We ran DFT (PBEsol) on Au substituting for Pt in CoPtSi2 (Pmc21) (25% Au) and found that its density of states N(E) averaged over approximately E_F ± 0.4 eV is 0.264 states/eV per atom.

When Cs2TiPCl (P-6m2) is calculated with DFT (PBEsol), the density of states N(E) averaged over approximately E_F ± 0.4 eV is 0.557 states/eV per atom, the spin polarization near the Fermi level is 68.52 % and the largest atomic spin magnetic moment is 1.072 μB.

We ran DFT (r2SCAN) on alpha-chromium metal (remark: doubtful) and found that its density of states N(E) averaged over approximately E_F ± 0.4 eV is 0.648 states/eV per atom, its Drude ħω_p (rms average over x, y and z) is 7.229 eV and its orientationally averaged ρλ figure of merit is 6.053 10⁻¹⁶ Ω m².

We ran DFT (PBE) on Ti3GaO6 (R3) and found that its density of states N(E) averaged over approximately E_F ± 0.4 eV is 0.574 states/eV per atom, its spin polarization near the Fermi level is 10.58 % and its largest atomic spin magnetic moment is 0.419 μB.